- aqueous-phase reaction SiF₃-Si(SiH₃)₂GeH₃ + F⁻ (Si–Si cleavage, SiGe cluster model), 3 additional explicit water molecules, 1 M etchant, associative mechanism: ωB97M-V/C-PCM//B3LYP-D4 (remark: this method missed its lab check; the vibrations don't confirm a saddle) Gibbs energy of the third transition state relative to the separated reactants (Si-Si breaks, 25 °C) 8.2 kJ/mol
- aqueous cleavage of the Si-H bond of SiH₃-H by OH⁻ with N(CH₃)₄⁺, microsolvated by 3 additional H2O, c(preassociated etchant) = 1 mol/L, associative path: LC-ωPBE-D3(BJ)/SMD//B3LYP-D4 (remark: this method missed its lab check; in ωB97M-V/SMD it lies below a neighboring minimum, so is no barrier from that side) Gibbs energy of the third transition state relative to the separated reactants (H transfer, 25 °C) 36.1 kJ/mol
- the aqueous cleavage of the Si-O bond of Si(OH)2F-OSi(OH)3 (a cluster model of SiO2) by water, 1 further explicit water, in pure water, associative path: ωB97M-V/C-PCM//B3LYP-D4 (remark: this method missed its lab check; in ωB97M-V/SMD it lies below a neighboring minimum, so is no barrier from that side) Gibbs energy of the third transition state relative to the separated reactants (Si-O breaks, 25 °C) 49.4 kJ/mol
- HF + H₃O⁺ etching of the B–N bond of B(NH₂)(OH)–NHB(NH₂)₂ in water, a cluster representation of boron nitride, microsolvated by 3 additional H2O, c(preassociated etchant) = 1 mol/L, associative path: r²SCAN-D4/SMD//B3LYP-D4 (remark: this method missed its lab check; no saddle was found, so a constrained structure stands in for it) Gibbs energy of the third transition state relative to the separated reactants (B-N breaks, 25 °C) -23.5 kJ/mol
- Zr–O bond-breaking reaction between HF₂⁻ and ZrF₃-OSi(OH)₃ (zirconium silicate in the cluster approximation) under aqueous conditions, extra explicit waters: 3, etchant: 1 M, path: new group binds to the metal first: r²SCAN-D4/SMD//B3LYP-D4 (remark: this method missed its lab check; in ωB97M-V/SMD it lies below a neighboring minimum, so is no barrier from that side; includes the metal's uptake of water; the metal may hold too few waters; forms with a further bridge, which can be much lower, were left out) Gibbs energy of the third transition state relative to the separated reactants (H transfer, 25 °C) -130.6 kJ/mol
- Si(NH₂)₃–NHSi(CH₃)₃ + H2O (aqueous Si–N cleavage assisted by H₃PO₄, SiCN cluster model), 3 additional explicit water molecules, 1 M etchant, associative mechanism: ωB97M-V/C-PCM//B3LYP-D4 (remark: this method missed its lab check; no saddle was found, so a constrained structure stands in for it) Gibbs energy of the third transition state relative to the separated reactants (Si-N breaks, 25 °C) -9.1 kJ/mol
- cleavage of the Y–O bond by aqueous F⁻ in the YF₂(H₂O)-OY(OH)₂(H₂O) cluster model of Y₂O₃, extra explicit waters: 3, etchant: 1 M, path: new group binds to the metal first: r²SCAN-D4/SMD//B3LYP-D4 (remark: this method missed its lab check; in ωB97M-V/SMD it lies below a neighboring minimum, so is no barrier from that side; includes the metal's uptake of water; the metal may hold too few waters; forms with a further bridge, which can be much lower, were left out) Gibbs energy of the third transition state relative to the separated reactants (Y-O breaks, 25 °C) -50.5 kJ/mol
- the aqueous cleavage of the Si-N bond of Si(NHSiH3)(NH2)2-NHSiH3 (a cluster model of silicon nitride) by H2PO4⁻, 3 further explicit waters, etchant at 1 mol/L, associative path: r²SCAN-D4/SMD//B3LYP-D4 (remark: this method missed its lab check) Gibbs energy of the third transition state relative to the separated reactants (Si-N breaks, 25 °C) 1.4 kJ/mol, Gibbs energy of the product complex relative to the separated reactants (25 °C) -32.1 kJ/mol
- H₂F₃⁻-induced splitting of the Si–N bond of the water-solvated silicon nitride cluster Si(OH)F₂-NHSiH₃, 3 additional explicit water molecules, 1 M etchant, associative mechanism: r²SCAN-D4/SMD//B3LYP-D4 (remark: this method missed its lab check; no saddle was found, so a constrained structure stands in for it) Gibbs energy of the third transition state relative to the separated reactants (Si-N breaks, 25 °C) -15.0 kJ/mol
- the aqueous cleavage of the Si-O bond of Si(OSiH3)3-OH (a cluster model of SiO2) by water (helped by H2PO4⁻), 3 further explicit waters, etchant at 1 mol/L, associative path: r²SCAN-D4/SMD//B3LYP-D4 (remark: this method missed its lab check; in ωB97M-V/SMD it lies below a neighboring minimum, so is no barrier from that side) Gibbs energy of the third transition state relative to the separated reactants (H transfer, 25 °C) 47.3 kJ/mol
- aqueous-phase reaction of HF with Si(OH)₃-SiH(SiH₃)₂ (Si cluster model) that breaks the Si-Si bond, 3 additional explicit water molecules, 1 M etchant, associative mechanism: ωB97M-V/C-PCM//B3LYP-D4 (remark: this method missed its lab check; in ωB97M-V/SMD it lies below a neighboring minimum, so is no barrier from that side) Gibbs energy of the third transition state relative to the separated reactants (H transfer, 25 °C) 41.4 kJ/mol
- OH⁻ etching of the Si–As bond of SiF₃–AsH₂ in water, a cluster representation of arsenic-doped silicon, 3 additional explicit water molecules, 1 M etchant, associative mechanism: PBE0-D3(BJ)/SMD//B3LYP-D4 (remark: this method missed its lab check; in ωB97M-V/SMD it lies below a neighboring minimum, so is no barrier from that side) Gibbs energy of the third transition state relative to the separated reactants (H transfer, 25 °C) -29.5 kJ/mol, Gibbs energy of the fourth transition state relative to the separated reactants (H transfer, 25 °C) -24.6 kJ/mol